First-principles data

crystal  theory  computed band gap Eg [eV]
B1 thorium monoantimonide  PBE  0.00